First-principles data

With r2SCAN meta-GGA, we obtain for HfRuRhZn [Pmmm, #47] (remark: metallic, and in good metals electrons carry most of the heat) a B/G ratio of 2.38, a longitudinal acoustic velocity of 5.03 km s⁻¹, a shear wave velocity of 2.61 km s⁻¹, an average elastic wave velocity v<sub>m</sub> of 2.92 km s⁻¹, a Θ<sub>D</sub> of 353 K and a κ<sub>ph</sub>,min of 0.94 W m-1 K-1.
Calculations on Ag<sub>2</sub>GaAl<sub>4</sub> [R-3m, #166] with r2SCAN meta-GGA (remark: metallic, and in good metals electrons carry most of the heat) yield a B/G ratio of 3.02, a longitudinal acoustic velocity of 4.86 km s⁻¹, a shear wave velocity of 2.33 km s⁻¹, an average elastic wave velocity v<sub>m</sub> of 2.62 km s⁻¹, a Θ<sub>D</sub> of 307 K and a κ<sub>ph</sub>,min of 0.82 W m-1 K-1.
Calculations on CuH<sub>2</sub>C<sub>10</sub>O<sub>4</sub>F<sub>12</sub> [P-1, #2] with r2SCAN+rVV10 yield a B/G ratio of 2.26, a longitudinal acoustic velocity of 2.94 km s⁻¹, a shear wave velocity of 1.55 km s⁻¹, an average elastic wave velocity v<sub>m</sub> of 1.73 km s⁻¹, a Θ<sub>D</sub> of 231 K and a κ<sub>ph</sub>,min of 0.67 W m-1 K-1.
With r2SCAN meta-GGA, we obtain for Co<sub>3</sub>Ni<sub>2</sub> [R-3m, #166] (remark: metallic, and in good metals electrons carry most of the heat) a B/G ratio of 2.08, a longitudinal acoustic velocity of 6.24 km s⁻¹, a shear wave velocity of 3.38 km s⁻¹, an average elastic wave velocity v<sub>m</sub> of 3.77 km s⁻¹, a Θ<sub>D</sub> of 510 K and a κ<sub>ph</sub>,min of 1.5 W m-1 K-1.
Calculations on NiWO(PO<sub>4</sub>)<sub>2</sub> [Pnma, #62] with r2SCAN+U yield a B/G ratio of 1.27, a longitudinal acoustic velocity of 4.43 km s⁻¹, a shear wave velocity of 2.75 km s⁻¹, an average elastic wave velocity v<sub>m</sub> of 3.03 km s⁻¹, a Θ<sub>D</sub> of 381 K and a κ<sub>ph</sub>,min of 0.99 W m-1 K-1.
Calculations on FeSb2F8 [P-1] with r2SCAN+U+rVV10 yield a B/G ratio of 2.51, a longitudinal acoustic velocity of 3.42 km s⁻¹, a shear wave velocity of 1.75 km s⁻¹, an average elastic wave velocity v<sub>m</sub> of 1.96 km s⁻¹, a Θ<sub>D</sub> of 240 K and a κ<sub>ph</sub>,min of 0.65 W m-1 K-1.
With r2SCAN+rVV10, we obtain for Ag<sub>2</sub>Te<sub>2</sub>S<sub>5</sub> [Ima2, #46] a B/G ratio of 3.17, a longitudinal acoustic velocity of 2.98 km s⁻¹, a shear wave velocity of 1.40 km s⁻¹, an average elastic wave velocity v<sub>m</sub> of 1.58 km s⁻¹, a Θ<sub>D</sub> of 162 K and a κ<sub>ph</sub>,min of 0.38 W m-1 K-1.
With r2SCAN meta-GGA, we obtain for Nd<sub>2</sub>Al<sub>3</sub>Ge<sub>4</sub> [Cmce, #64] (remark: metallic, and in good metals electrons carry most of the heat) a B/G ratio of 1.82, a longitudinal acoustic velocity of 4.74 km s⁻¹, a shear wave velocity of 2.67 km s⁻¹, an average elastic wave velocity v<sub>m</sub> of 2.97 km s⁻¹, a Θ<sub>D</sub> of 325 K and a κ<sub>ph</sub>,min of 0.76 W m-1 K-1.
With r2SCAN meta-GGA, we obtain for SrGe(PO<sub>4</sub>)<sub>2</sub> [C2/c, #15] a B/G ratio of 1.50, a longitudinal acoustic velocity of 6.41 km s⁻¹, a shear wave velocity of 3.80 km s⁻¹, an average elastic wave velocity v<sub>m</sub> of 4.21 km s⁻¹, a Θ<sub>D</sub> of 544 K and a κ<sub>ph</sub>,min of 1.5 W m-1 K-1.
With r2SCAN meta-GGA, we obtain for ScZr<sub>2</sub>Co<sub>2</sub> [P4/mbm, #127] (remark: metallic, and in good metals electrons carry most of the heat) a B/G ratio of 4.15, a longitudinal acoustic velocity of 4.69 km s⁻¹, a shear wave velocity of 2.00 km s⁻¹, an average elastic wave velocity v<sub>m</sub> of 2.26 km s⁻¹, a Θ<sub>D</sub> of 258 K and a κ<sub>ph</sub>,min of 0.71 W m-1 K-1.
With r2SCAN meta-GGA, we obtain for Sc<sub>2</sub>CoNiAl<sub>4</sub> [Amm2, #38] (remark: metallic, and in good metals electrons carry most of the heat) a B/G ratio of 1.70, a longitudinal acoustic velocity of 6.98 km s⁻¹, a shear wave velocity of 4.01 km s⁻¹, an average elastic wave velocity v<sub>m</sub> of 4.45 km s⁻¹, a Θ<sub>D</sub> of 529 K and a κ<sub>ph</sub>,min of 1.3 W m-1 K-1.
Calculations on Y4Co3Ni [Pmm2] with r2SCAN meta-GGA (remark: metallic, and in good metals electrons carry most of the heat) yield a B/G ratio of 2.49, a longitudinal acoustic velocity of 4.25 km s⁻¹, a shear wave velocity of 2.17 km s⁻¹, an average elastic wave velocity v<sub>m</sub> of 2.43 km s⁻¹, a Θ<sub>D</sub> of 264 K and a κ<sub>ph</sub>,min of 0.63 W m-1 K-1.
Calculations on PrTm<sub>3</sub>S<sub>6</sub> [P2<sub>1</sub>/m, #11] with r2SCAN meta-GGA yield a B/G ratio of 2.04, a longitudinal acoustic velocity of 4.69 km s⁻¹, a shear wave velocity of 2.55 km s⁻¹, an average elastic wave velocity v<sub>m</sub> of 2.85 km s⁻¹, a Θ<sub>D</sub> of 298 K and a κ<sub>ph</sub>,min of 0.67 W m-1 K-1.
With r2SCAN meta-GGA, we obtain for Sr<sub>2</sub>La<sub>2</sub>MgRu<sub>3</sub>O<sub>12</sub> [P1, #1] a B/G ratio of 2.20, a longitudinal acoustic velocity of 6.44 km s⁻¹, a shear wave velocity of 3.43 km s⁻¹, an average elastic wave velocity v<sub>m</sub> of 3.83 km s⁻¹, a Θ<sub>D</sub> of 494 K and a κ<sub>ph</sub>,min of 1.4 W m-1 K-1.
With r2SCAN meta-GGA, we obtain for Pd5Au4Al4 [I4/m] (remark: metallic, and in good metals electrons carry most of the heat) a B/G ratio of 4.62, a longitudinal acoustic velocity of 4.14 km s⁻¹, a shear wave velocity of 1.70 km s⁻¹, an average elastic wave velocity v<sub>m</sub> of 1.92 km s⁻¹, a Θ<sub>D</sub> of 231 K and a κ<sub>ph</sub>,min of 0.68 W m-1 K-1.
Calculations on Sr4FeMoO8 (strontium iron molybdenum oxide) [#12] with r2SCAN+U yield a B/G ratio of 1.92, a longitudinal acoustic velocity of 6.48 km s⁻¹, a shear wave velocity of 3.59 km s⁻¹, an average elastic wave velocity v<sub>m</sub> of 4.00 km s⁻¹, a Θ<sub>D</sub> of 495 K and a κ<sub>ph</sub>,min of 1.3 W m-1 K-1.
Calculations on CsVO(PO4) [P212121] with r2SCAN+U yield a B/G ratio of 2.01, a longitudinal acoustic velocity of 3.67 km s⁻¹, a shear wave velocity of 2.01 km s⁻¹, an average elastic wave velocity v<sub>m</sub> of 2.24 km s⁻¹, a Θ<sub>D</sub> of 257 K and a κ<sub>ph</sub>,min of 0.64 W m-1 K-1.
Calculations on Bi4VTe7 [P-3m1] with r2SCAN+rVV10 yield a B/G ratio of 1.61, a longitudinal acoustic velocity of 2.79 km s⁻¹, a shear wave velocity of 1.62 km s⁻¹, an average elastic wave velocity v<sub>m</sub> of 1.80 km s⁻¹, a Θ<sub>D</sub> of 167 K and a κ<sub>ph</sub>,min of 0.33 W m-1 K-1.
Calculations on CaGaTeO<sub>6</sub> [P-31c, #163] with r2SCAN meta-GGA (remark: metallic, and in good metals electrons carry most of the heat) yield a B/G ratio of 2.57, a longitudinal acoustic velocity of 5.80 km s⁻¹, a shear wave velocity of 2.93 km s⁻¹, an average elastic wave velocity v<sub>m</sub> of 3.29 km s⁻¹, a Θ<sub>D</sub> of 419 K and a κ<sub>ph</sub>,min of 1.2 W m-1 K-1.
Calculations on Ca6MgAl2 [Immm] with r2SCAN meta-GGA (remark: metallic, and in good metals electrons carry most of the heat) yield a B/G ratio of 1.89, a longitudinal acoustic velocity of 5.04 km s⁻¹, a shear wave velocity of 2.81 km s⁻¹, an average elastic wave velocity v<sub>m</sub> of 3.13 km s⁻¹, a Θ<sub>D</sub> of 288 K and a κ<sub>ph</sub>,min of 0.57 W m-1 K-1.
With r2SCAN meta-GGA, we obtain for barium oxalate [P-1, #2] a B/G ratio of 2.64, a longitudinal acoustic velocity of 4.08 km s⁻¹, a shear wave velocity of 2.05 km s⁻¹, an average elastic wave velocity v<sub>m</sub> of 2.30 km s⁻¹, a Θ<sub>D</sub> of 286 K and a κ<sub>ph</sub>,min of 0.80 W m-1 K-1.
With r2SCAN meta-GGA, we obtain for YV2Ga4 [I4/mmm] (remark: metallic, and in good metals electrons carry most of the heat) a B/G ratio of 1.42, a longitudinal acoustic velocity of 5.41 km s⁻¹, a shear wave velocity of 3.26 km s⁻¹, an average elastic wave velocity v<sub>m</sub> of 3.61 km s⁻¹, a Θ<sub>D</sub> of 421 K and a κ<sub>ph</sub>,min of 1.0 W m-1 K-1.
Calculations on Ca<sub>4</sub>YAu<sub>5</sub> [P4/mmm, #123] with r2SCAN meta-GGA (remark: metallic, and in good metals electrons carry most of the heat) yield a B/G ratio of 2.63, a longitudinal acoustic velocity of 3.22 km s⁻¹, a shear wave velocity of 1.62 km s⁻¹, an average elastic wave velocity v<sub>m</sub> of 1.82 km s⁻¹, a Θ<sub>D</sub> of 189 K and a κ<sub>ph</sub>,min of 0.44 W m-1 K-1.
Calculations on Nb<sub>5</sub>PdAu<sub>4</sub> [P4/mmm, #123] with r2SCAN meta-GGA (remark: metallic, and in good metals electrons carry most of the heat) yield a B/G ratio of 2.70, a longitudinal acoustic velocity of 4.69 km s⁻¹, a shear wave velocity of 2.34 km s⁻¹, an average elastic wave velocity v<sub>m</sub> of 2.62 km s⁻¹, a Θ<sub>D</sub> of 303 K and a κ<sub>ph</sub>,min of 0.78 W m-1 K-1.